First-principles data

We ran r²SCAN on tetragonal Y5Ge3 [I4/mcm, #140] and found that its volume per atom is 25.2 Å3/atom.

When C6H14N4O4S [C2/c] is calculated with r2SCAN+rVV10, the conduction-band density-of-states effective mass is 5.2 mₑ, the N_C (300 K) is 3e+20 per cm³, the energy of the next conduction band above the lowest one is 0.29 eV, the hole effective mass m_h* is 39 mₑ, the DOS effective mass m*_DOS (holes) is 21 mₑ and the 300 K effective density of valence-band states N_V is 2.5e+21 per cm³.